DFT results

r2SCAN meta-GGA gives Al2 Ga1 In5 N2 P6 (Cm, no. 8) (uniaxially strained by -1% along [001]) a V/N of 21 A^3/atom.
r2SCAN meta-GGA predicts that C1 Si1 Sn3 (Cm, no. 8) has a ΔHf of 0.5 eV atom⁻¹.
MACE-MPA-0 (machine-learned potential) predicts that B1 Se4 Y5 (I4/m, no. 87) (remark: without LO-TO splitting) has a highest-frequency Γ mode without LO–TO splitting of 425 cm⁻¹.
DFT (PBEsol) gives Ni1 O6 Se1 Sr1 (P312, no. 149) (using the SrNiTeO₆ cell parameters) a c33 of 110.6 GPa, a c44 of 36.22 GPa, a νH of 0.244, a longitudinal sound velocity vl (polycrystalline) of 5.703 km/s, a transverse sound velocity vt of the polycrystalline aggregate of 3.321 km/s and a ΘD (elastic) of 464.2 K.
PET-MAD-S 1.6 (machine-learned potential) predicts that Al3 B1 Ga1 P5 (R3m, no. 160) has a bulk modulus of 89 GPa.
PET-OMat-S (machine-learned potential) gives Ag4 Te4 Ti1 (I4̄2m, no. 121) a modulus of rigidity (Hill average) of 12.70 GPa, a modulus of elasticity (Hill average) of 33.91 GPa, a c11 of 48.16 GPa, a c12 of 26.13 GPa, a c13 of 28.06 GPa and a c33 of 47.62 GPa.
PBEsol+DMFT predicts that Co1 Cu1 Ir1 W1 (F4̄3m, no. 216) has a largest paramagnetic-state d-shell local moment at long times of 0.670 μB, a maximum short-time (τ = 0) d-shell moment of 1.544 μB and a mass enhancement factor of 1.793.
r²SCAN+SOC gives V2WNb2 (R-3m) a density of electronic states g(E) within roughly 0.2 eV on either side of the Fermi level of 1.245 states/eV per atom.
DFT (PBEsol) predicts that F6 Fe1 Nb1 (Fm3̄m, no. 225) (FM state) has a density of electronic states g(E) within roughly 0.4 eV on either side of the Fermi level of 0.570 states/eV per atom, a near-EF spin polarization of -98.37 %, a max. atomic spin moment ms of 3.492 μB, a modulus of rigidity (Hill average) of 27.85 GPa, a modulus of elasticity (Hill average) of 75.22 GPa and a c11 of 176.9 GPa.
r2SCAN meta-GGA predicts that Cd6 S2 Se5 Zn1 (R3m, no. 160) ((0001) biaxial strain, ε = -1.2%) has a hole effective mass (harmonic mean over directions) of 0.306 mₑ, an elastic strain energy of 2.545 meV per atom and an avg. in-plane stress (+ = tension) of -1.112 GPa.
DFT (PBEsol) predicts that B20-type MnGe ((111) biaxial strain, ε = +1%) has a V/N of 13 A^3/atom.
PET-MAD-S 1.6 (machine-learned potential) gives Ag1 Ta3 (Pm3̄n, no. 223) a bulk modulus of 174 GPa.
rVV10 gives Mn3Al2Ge (Cmmm) a magnetization M of 1.1 μB/atom.
PET-OMat-S (machine-learned potential) gives Mo7 W5 (P2/m, no. 10) ((001) biaxial strain, ε = -2%) an elastic strain energy of 18.61 meV per atom and an avg. in-plane stress (+ = tension) of -9.523 GPa.
BEEF-vdW gives B2 TiRu a theoretical band gap of 0.0 eV. When it is measured, the band gap is 0 eV (B2, a metal, no gap).
PBEsol+DMFT gives Co1 Mn1 (P3m1, no. 156) a largest paramagnetic-state d-shell local moment at long times of 0.580 μB, a maximum short-time (τ = 0) d-shell moment of 2.121 μB and a mass enhancement factor of 1.676.
r2SCAN meta-GGA gives Fe5Pt6Pd (Cmmm) a density of 15.17 g/cm³, an average nearest-neighbor distance of 2.650 angstrom, a lattice parameter a of 3.882 angstrom, a length of lattice vector b of 11.73 angstrom, a c of 7.481 angstrom and an average distance from the Pd site to its 12 nearest neighbors of 2.731 angstrom.
r2SCAN meta-GGA predicts that C1 Pb1 Si8 (R3m, no. 160) has a c44 of 44.84 GPa, a νH of 0.285, a longitudinal sound velocity vl (polycrystalline) of 6.207 km/s, a transverse sound velocity vt of the polycrystalline aggregate of 3.401 km/s and a ΘD (elastic) of 417.8 K.
SevenNet-l3i5 (machine-learned potential) predicts that Cd1 O4 Zn1 (P2₁/c, no. 14) has a ΔHf of -0.6 eV atom⁻¹.
DFT (PBEsol) gives Ba3 Mn2 O5 (Immm, no. 71) a theoretical band gap of 0.0 eV.
DFT (PBEsol) predicts that Mg2Zn2Se3Te (P3m1) has a bulk modulus of 51 GPa.
DFT-LDA gives TiTaCo4Ni2 (Pmm2) (remark: doubtful) a V/N of 11 A^3/atom.
LAK gives Sc1 Se3 (Cmcm, no. 63) (uniaxially strained by +2.4% along [010]) a theoretical band gap of 0.0 eV.
r2SCAN meta-GGA predicts that IrSi (Pm-3m) (on the lattice of CoSi) has an average nearest-neighbor distance of 2.393 angstrom and an average distance from the Ir site to its 8 nearest neighbors of 2.393 angstrom.
r²SCAN+D3(BJ) gives C1 Se2 (Pbcn, no. 60) (remark: doubtful) a conduction-band effective mass of 1.11 mₑ.
r2SCAN meta-GGA predicts that BaCdTiSe4 (P21/m) (+2% biaxial strain in the (100) plane) (remark: doubtful) has a conduction-band effective mass of 1.60 mₑ.
MACE-MPA-0 (machine-learned potential) predicts that Cu1 Pd2 Sc3 (P3̄m1, no. 164) has a V/N of 18 A^3/atom.
DFT (PBEsol) predicts that Hg2Ge2PAs3 (C2) (+1% biaxial strain in the (001) plane, other dimensions held) has an elastic strain energy of 2.084 meV per atom and an avg. in-plane stress (+ = tension) of 1.444 GPa.
RPA@r²SCAN gives C1 N1 Ti1 Zr1 (R3m, no. 160) a ΔHf of -1.4 eV atom⁻¹.
PET-MAD-S 1.6 (machine-learned potential) gives Au6 Pb1 Sr2 (Fm3̄m, no. 225) a bulk modulus of 61 GPa.
Tersoff (force field) predicts that Ge3 Si1 (P3m1, no. 156) ((0001) biaxial strain, ε = +1.5%) has an elastic strain energy of 5.767 meV per atom and an avg. in-plane stress (+ = tension) of 2.743 GPa.
r2SCAN meta-GGA gives Ag1 Cu2 O10 S2 (C2/m, no. 12) (uniaxially strained by -1% along [010]) an elastic strain energy of 0.406 meV per atom and a tension-positive uniaxial stress of -0.675 GPa.